Computed values

Compound & Space group & Method & Result \\
\hline
AuPd3Am4 & Pmm2, No. 25 & DFT-r2SCAN & states at Fermi level with spin-orbit coupling 1.22 per eV per atom \\
TaBaKS4 & P21/m, No. 11 & r²SCAN + SOC & valence spin splitting 0.00 meV; valence spin splitting coefficient α 0.00 eV Å; conduction spin splitting 0.00 meV; conduction spin splitting coefficient α 0.00 eV Å \\